DFT results

Q: What does LC-ωPBE give for an O vacancy near the interface of SiO2 deposited on the polar faces of GaN (3.0 Å into the amorphous SiO2 from interface 1, the Ga face, (0001), of GaN against SiO2, total charge 0, reaction: among the atoms of Si-Si + a free H atom, a step that breaks Ga-O and forms Si-H) (remark: one path at one site in one model; not checked against measurements)?
A: The final-state energy relative to the neutral site and a free H atom is -1.60 eV.

Q: What does B2GP-PLYP-D3(BJ)//ωB97X-D3(BJ) give for NiPr2⁻ formation from MoCl5(NiPr2) by gas-phase DEA with loss of neutral MoCl5 (remark: not checked against measurements)?
A: The thermodynamic energy threshold E_thr at 0 K is 0.44 eV.

Task: estimate the r²SCAN result for heavily Sb-doped Si3Ge (P-4m2) with 1.04% substitution on the Si sublattice (3.8×10²⁰ cm⁻³) (ordered alloy, periodic array of neutral dopants, site beside 2 Si and 2 Ge, at the undoped r2SCAN lattice, site symmetry mm2, no spin-orbit coupling) (remark: the same calculation in HSE06 missed its lab check; another form is close in energy, and other methods may prefer it).
Answer: calculated shift in bandgap energy from the undoped to the doped crystal (host-like band edges) -0.015 eV

Q: What does LAK on r2SCAN geometries give for an O atom (neighbours Ga at 1.84 Å (which has 4 O), In at 2.09 Å (4 O), In at 2.17 Å (5 O); 3.3 Å from the defect) at an O vacancy holding one H (charge 0; as H on metal; the missing O was bonded to 2 In, 1 Ga and 1 Zn; nearest metals In at 2.1 Å, Zn at 2.2 Å, In at 2.3 Å, Ga at 3.2 Å and Ga at 3.4 Å) in a-InGaZnO4 (cooling rate 270 K/ps) (remark: not checked against measurements; a learned potential made the glass; it may ionize in a larger cell; this form is never the stable one in HSE06)?
A: The A_iso(¹⁷O) is -109 MHz, the smallest-magnitude principal value of the ¹⁷O hyperfine tensor is -96.0 MHz, the principal value of A(¹⁷O) with the second-largest magnitude is -96.0 MHz and the largest-magnitude principal component of the oxygen-17 hyperfine interaction is -136 MHz.

Q: What does r2SCAN with half a core hole give for an O atom (neighbours Zn at 2.01 Å (which has 4 O), Zn at 2.04 Å (5 O), In at 2.12 Å (5 O), In at 2.15 Å (5 O); 2.12 Å from the defect) at an O vacancy (charge +2; the missing O was bonded to 1 In, 1 Ga and 2 Zn; nearest metals Zn at 1.8 Å, In at 2.1 Å, Zn at 2.5 Å, Ga at 2.7 Å and Zn at 3.1 Å) in amorphous In-Ga-Zn oxide (In:Ga:Zn = 2:1:3) (1 eV broadening, energy scale calibrated to ZnO's measured peak) (remark: such values missed their lab check; a learned potential made the glass; includes a lasting rearrangement of the glass)?
A: The X-ray absorption onset E_onset at the O K edge (0.25 Mb criterion) is 531.03 eV, the intensity-weighted mean energy of the O K-edge absorption (528–548 eV) is 538.79 eV, the X-ray absorption peak energy E_p (O K edge, 1st of 5 peaks) is 534.5 eV, the photon energy of O K-edge absorption peak 2 of 5 is 537.7 eV, the O K-edge XANES peak position (peak 3 of 5) is 539.8 eV and the energy position of peak 4 of 5 in the O K-edge X-ray absorption near-edge structure is 543.3 eV.

Task: estimate the harmonic transition-state theory on RPBE//rev-vdW-DF2 result for H transfer from adsorbed CH3CH to the Si/Ti-terminated C54-TiSi2(131) surface (unit cell with a < b < c) to give CH2CH* and H*.
Answer: base-10 logarithm of the forward reaction rate constant in s⁻¹ at 200 °C 6.4, base-10 logarithm of the forward reaction rate constant in s⁻¹ at 300 °C 7.5, base-10 logarithm of the forward reaction rate constant in s⁻¹ at 400 °C 8.3 and log10 of the backward rate constant in site⁻¹ s⁻¹ at 300 °C and unit coverages 9.2

Q: What does GGA-PBEsol give for an ordered substitutional alloy with Zn occupying 1/16 of the Mo sites in Mo (space group Im-3m) (neutral Mo15Zn cell of symmetry Pm-3m, in tension along [100], other stresses relaxed)?
A: The true tensile stress at 1% strain is 3.23 GPa, the true tensile stress at 2.5% strain is 7.74 GPa, the true tensile stress at 5% strain is 14.3 GPa, the true tensile stress at 7.5% strain is 19.6 GPa, the true tensile stress at 10% strain is 23.3 GPa and the true tensile stress at 12.5% strain is 24.3 GPa.

Q: What does rev-vdW-DF2 give for an ordered monolayer of the phosphonic acid C10H6F17O3P (R-PO(OH)2 → RPO3H* + H*, R = 1H,1H,2H,2H-perfluorodecyl, H* on a surface anion) on bare tetragonal SrTiO3(001), TiO2-ended (1.65 molecules per nm², 1 per cell) (remark: this kind of calculation missed its lab check; such changes were mostly too negative)?
A: The WF shift vs. uncoated substrate (flat-band vacuum-level step) is -0.60 eV.